First-principles data

Calculations on the C interstitial near the Al2O3/4H-SiC(0001) interface (0.5 Å into the amorphous Al2O3 from interface 2, the C face, (000-1), of 4H-SiC against Al2O3, bonded to 1 C + 3 Si at charge +2, bonded to 2 Al + 1 C + 1 Si at charge -4) with HSE06 (remark: one site in one model) yield a net spin moment, q = 0 of 0.00 Bohr magnetons, a distance from the C atom to its nearest bonded neighbor, O, in the 0 charge state of 1.268 Å and an IAO partial charge on C (charge state 0) of 0.10 e. Calculations on oxygen vacancy near the Al2SiO5/GaN(0001) interface (3.7 Å into the amorphous Al2SiO5 from interface 2, the N face, (000-1), of GaN against Al2SiO5, at a site bonded to 1 Al + 1 Si) with HSE06 (remark: one site in one model) yield a net spin moment, q = 0 of 0.00 Bohr magnetons and a shortest Si–Al separation across the vacancy, charge state 0 of 3.20 Å. With HSE06, we obtain for interstitial O atom in the vicinity of the a-Al2O3/a-In3GaZn2O8 interface (2.5 Å into the amorphous In3GaZn2O8 from interface 2, bonded to 1 Ga + 2 In + 1 Zn at charge +1, bonded to 3 In + 1 Zn at charge -2) (remark: one site in one model; the defect moves or rebonds away from this site) a net spin moment, q = +1 of 1 Bohr magnetons, a distance from the O atom to its nearest bonded neighbor, Zn, in the +1 charge state of 1.960 Å, an IAO partial charge on O (charge state +1) of -0.94 e and a largest Hirshfeld atomic magnetic moment, on O, in charge state +1 of 0.49 Bohr magnetons. Calculations on a V_N–H complex near the SiO2/polar Al0.25Ga0.75N interface (1.3 Å into the Al0.25Ga0.75N from interface 1, the metal face, (0001), of Al0.25Ga0.75N against SiO2) with HSE06 (remark: one site in one model) yield a net spin moment, q = 0 of 0.00 Bohr magnetons, a distance from the H atom to its nearest bonded neighbor, Ga, in the 0 charge state of 1.565 Å and an IAO partial charge on H (charge state 0) of -0.15 e. With r2SCAN+rVV10, we obtain for a single Br atom on a freestanding 1H-MoS2 monolayer with one S vacancy in the top surface (at the transition state for passing through) (remark: bonds of the sheet break open) a M_tot (spin) of 1 Bohr magnetons, a magnitude of the strongest oppositely oriented atomic moment, PAW-sphere integration of 0.29 Bohr magnetons and a magnitude of the largest atomic moment in its PAW sphere of 0.68 Bohr magnetons. Calculations on N_O-H complex near the a-Al2O3/a-InGa3Zn2O8 interface (0.2 Å into the amorphous InGa3Zn2O8 from interface 1) with HSE06 (remark: one site in one model; the passivant doesn't stay bonded at the defect; its depth differs with its charge) yield a net spin moment, q = +1 of 1 Bohr magnetons and a largest Hirshfeld atomic magnetic moment, on N, in charge state +1 of 0.77 Bohr magnetons. With HSE06, we obtain for a Ga dangling bond (backed by three As) with Ge in place of the Ga near the interface of Al2O3 on In0.5Ga0.5As(110) (0.8 Å into the In0.5Ga0.5As from interface 2, the lower (110) face of In0.5Ga0.5As against Al2O3) (remark: one site in one model) a net spin moment, q = 0 of 0.00 Bohr magnetons, a distance from the Ge atom to its nearest bonded neighbor, As, in the 0 charge state of 2.536 Å and an IAO partial charge on Ge (charge state 0) of 0.04 e. With HSE06, we obtain for an N dangling bond (backed by two Si and one Al) with O in place of the N near the interface of Si3N4 on the polar faces of Al0.25Ga0.75N (1.1 Å into the amorphous Si3N4 from interface 1, the metal face, (0001), of Al0.25Ga0.75N against Si3N4) (remark: one site in one model) a net spin moment, q = 0 of 0.00 Bohr magnetons, a distance from the O atom to its nearest bonded neighbor, Si, in the 0 charge state of 1.783 Å and an IAO partial charge on O (charge state 0) of -0.82 e. Calculations on a germanium vacancy (V_Ge) in the vicinity of the Ge(001)-HfO2 interface (0.5 Å into the Ge from interface 1, the upper (001) face of Ge against HfO2, at a site bonded to 2 Ge + 2 O) with HSE06 (remark: one site in one model) yield a net spin moment, q = 0 of 0.00 Bohr magnetons and a shortest O–Ge separation across the vacancy, charge state 0 of 1.78 Å. Calculations on a Si dangling bond (backed by three Si) with added S near the interface of HfO2 on Si(001) (0.6 Å into the Si from interface 1, the upper (001) face of Si against HfO2) with HSE06 (remark: one site in one model; the passivant also bonds to other atoms) yield a net spin moment, q = +1 of 0.00 Bohr magnetons, a distance from the S atom to its nearest bonded neighbor, Si, in the +1 charge state of 2.139 Å and an IAO partial charge on S (charge state +1) of -0.37 e. Calculations on a vacant oxygen site near the boundary between amorphous SiO2 and the (-201) face of β-phase Ga2O3 (2.9 Å into the β-Ga2O3 from interface 1, at a site bonded to 4 Ga) with HSE06 (remark: one site in one model) yield a net spin moment, q = 0 of 0.00 Bohr magnetons and a nearest Ga–Ga spacing across the vacancy for q = 0 of 2.56 Å. With HSE06+D3(BJ), we obtain for the V_O + 2H defect close to the a-HfO2/1L-WS2 interface (1.1 Å into the amorphous HfO2 from interface 1) (remark: one site in one model) a net spin moment, q = +2 of 0.00 Bohr magnetons. Calculations on the C interstitial near the SiO2/4H-SiC(1-100) interface (2.4 Å into the 4H-SiC from interface 1, bonded to 1 C + 2 Si at charge +2, bonded to 1 C + 3 Si at charge -2) with HSE06 (remark: one site in one model; its depth differs with its charge) yield a net spin moment, q = -2 of 0.00 Bohr magnetons, a nearest-neighbor distance of the C atom, to C, charge state -2 of 1.478 Å and an IAO partial charge on C (charge state -2) of -0.88 e. Calculations on H_i in the interfacial region of SiO2 on Si(111) (5.2 Å into the amorphous SiO2 from interface 1, bonded to 1 H at charge +1, bonded to 1 H at charge -1) with HSE06 (remark: one site in one model; its rebonding leaves an atom further out short of a bond; the defect moves or rebonds away from this site) yield a net spin moment, q = 0 of 1 Bohr magnetons, a nearest-neighbor distance of the H atom, to H, charge state 0 of 0.743 Å, an IAO partial charge on H (charge state 0) of 0.01 e and a largest Hirshfeld atomic magnetic moment, on Si, in charge state 0 of 0.56 Bohr magnetons. With HSE06, we obtain for a Si vacancy plus added H near the amorphous SiO2/amorphous InGaZnO4 interface (1.8 Å into the amorphous SiO2 from interface 1) (remark: one site in one model) a net spin moment, q = +1 of 2 Bohr magnetons, a distance from the H atom to its nearest bonded neighbor, O, in the +1 charge state of 0.957 Å, an IAO partial charge on H (charge state +1) of 0.41 e and a largest Hirshfeld atomic magnetic moment, on O, in charge state +1 of 1.00 Bohr magnetons. Calculations on a V_O–H complex near the SiO2/polar GaN interface (1.4 Å into the amorphous SiO2 from interface 2, the N face, (000-1), of GaN against SiO2) with HSE06 (remark: one site in one model; its depth differs with its charge) yield a net spin moment, q = -1 of 0.00 Bohr magnetons, a distance from the H atom to its nearest bonded neighbor, Si, in the -1 charge state of 1.482 Å and an IAO partial charge on H (charge state -1) of -0.17 e. Calculations on an O vacancy with added F near the interface of orthorhombic Hf0.5Zr0.5O2(100) on amorphous SiO2 (1.9 Å into the amorphous SiO2 from interface 1) with HSE06 (remark: one site in one model) yield a net spin moment, q = 0 of 1 Bohr magnetons, a distance from the F atom to its nearest bonded neighbor, Si, in the 0 charge state of 1.614 Å, an IAO partial charge on F (charge state 0) of -0.50 e and a largest Hirshfeld atomic magnetic moment, on Si, in charge state 0 of 0.60 Bohr magnetons. With HSE06, we obtain for a near-interface O interstitial at Al2O3 on Al0.25Ga0.75N(0001) (0.5 Å into the Al0.25Ga0.75N from interface 1, the Ga face, (0001), of Al0.25Ga0.75N against Al2O3, bonded to 1 Al + 3 Ga at charge +2, bonded to 1 Al + 2 Ga at charge -2) (remark: one site in one model; its depth differs with its charge) a net spin moment, q = -1 of 1 Bohr magnetons, a distance from the O atom to its nearest bonded neighbor, Ga, in the -1 charge state of 1.800 Å, an IAO partial charge on O (charge state -1) of -0.77 e and a largest Hirshfeld atomic magnetic moment, on N, in charge state -1 of 0.69 Bohr magnetons. With RPBE-D3(0) on r2SCAN+rVV10 geometries, we obtain for one Cl atom on free-standing monolayer 1H-MoS2 with O in place of one S of the upper face (at the transition state for passing through) (remark: bonds of the sheet break open; new bonds form within the sheet) a M_tot (spin) of 1 Bohr magnetons. With HSE06, we obtain for Bi_Mo in free-standing monolayer 2H-MoSe2 (remark: may be a broken-symmetry spin state; such sites, shapes and spins missed their lab check) a total magnetic moment (spin only) in charge state -1 of 0.0 Bohr magnetons. Calculations on defect complex of an oxygen vacancy and an added hydrogen atom near the a-HfO2/a-SiO2 heterointerface (2.7 Å into the amorphous HfO2 from interface 1) with HSE06 (remark: one site in one model; the passivant doesn't stay bonded at the defect) yield a net spin moment, q = +2 of 1 Bohr magnetons, a distance from the H atom to its nearest bonded neighbor, O, in the +2 charge state of 0.980 Å, an IAO partial charge on H (charge state +2) of 0.40 e and a largest Hirshfeld atomic magnetic moment, on Hf, in charge state +2 of 0.28 Bohr magnetons. Calculations on a Ga vacancy near the interface of pseudomorphic Al0.5Ga0.5N on GaN(0001) (1.0 Å into the GaN from interface 1, the Ga face, (0001), of GaN against Al0.5Ga0.5N, at a site bonded to 4 N) with HSE06 (remark: one site in one model) yield a net spin moment, q = -2 of 1 Bohr magnetons, a nearest N–N spacing across the vacancy for q = -2 of 3.45 Å and a largest Hirshfeld atomic magnetic moment, on N, in charge state -2 of 0.74 Bohr magnetons. With HSE06, we obtain for nitrogen vacancy near the HfO2/GaN(0001) interface (0.9 Å into the GaN from interface 2, the N face, (000-1), of GaN against HfO2, at a site bonded to 3 Ga + 1 Hf) (remark: one site in one model; the defect moves or rebonds away from this site) a net spin moment, q = +3 of 0.00 Bohr magnetons and a shortest Ga–Hf separation across the vacancy, charge state +3 of 3.15 Å. Calculations on Cl on an inner site of S in free-standing monolayer TiS3 with HSE06 (remark: such sites, shapes and spins missed their lab check) yield a total magnetic moment (spin only) in charge state +1 of 0.0 Bohr magnetons, a nearest-neighbour Cl–Ti distance in charge state +1 of 2.51 Å, a Bader partial charge on the Cl atom, cell charge +1 of -0.68 e, a total magnetic moment (spin only) in charge state 0 of 1 Bohr magnetons, a nearest-neighbour Cl–Ti distance in charge state 0 of 2.50 Å and a Bader partial charge on the Cl atom, cell charge 0 of -0.69 e.